Calculated properties

r2SCAN+D3(BJ) predicts that LuBrI2 (space group P21/m) has a smallest first-neighbour distance of iodine of 2.994 Å and a d_max from I to its first coordination shell of 3.027 Å.